Formula & Space group & Case & Functional & Result \\
\hline
α′-Ag3In & - & +1% uniaxial strain along [001] & MACE-MPA-0 (machine-learned potential) & energy relative to the unstrained structure 0.185 meV per atom; longitudinal stress in uniaxial tension (+) or compression (−) 0.321 GPa \\
AlC4SiTi6 & P-6m2, #187 & +2% biaxial strain in the (0001) plane & MACE-MPA-0 (machine-learned potential) & energy relative to the unstrained structure 12.63 meV per atom; mean in-plane stress (negative in compression) 7.839 GPa \\
ordered In0.75Ga0.25As0.25Sb0.75 & Pmm2, #25 & -0.8% uniaxial strain along [010] & GGA-PBEsol & energy relative to the unstrained structure 0.400 meV per atom; longitudinal stress in uniaxial tension (+) or compression (−) -0.513 GPa \\
Br2Pb & P42/mnm, #136 & +0.5% biaxial strain in the (001) plane & MACE-MPA-0+D3(BJ) (machine-learned potential) & energy relative to the unstrained structure 0.149 meV per atom; mean in-plane stress (negative in compression) 0.125 GPa \\